Task: estimate the PW6B95-D3(BJ)//ωB97X-D3(BJ) result for the reactant complex of the gas-phase ligand exchange Al(CH3CH(CH3)O)(CH3)2 + AlCl3 → Al(CH3)2Cl + Al(CH3CH(CH3)O)Cl2 (singlet) (remark: not checked against measurements).
Answer: enthalpy relative to the separated reactants at 298 K -122.0 kJ mol⁻¹

Task: estimate the PBE0-D3(BJ)//ωB97X-D3(BJ) result for the reactant complex of the gas-phase protolysis TaBr5 + HCOOH → Ta(HCOO)Br4 + HBr (singlet) (remark: not checked against measurements).
Answer: enthalpy relative to the separated reactants at 298 K -78.2 kJ mol⁻¹

Q: What does r2SCAN-D4//ωB97X-D3(BJ) give for the association complex formed by VOCl3 and Al(CH3)3 in the gas phase before they exchange ligands to yield VO(CH3)Cl2 and Al(CH3)2Cl (singlet) (remark: not checked against measurements)?
A: The enthalpy relative to the separated reactants at 298 K is -41.3 kJ mol⁻¹.

Q: What does PW6B95-D3(BJ)//ωB97X-D3(BJ) give for the complex formed between MoOCl4 and SiH(OSiH3)3 in the gas phase before they react to yield MoH(O)Cl3 and SiCl(OSiH3)3 (singlet; second reactant: a molecular model of a hydride; surface modeled: silica) (remark: not checked against measurements)?
A: The enthalpy relative to the separated reactants at 298 K is -51.3 kJ mol⁻¹.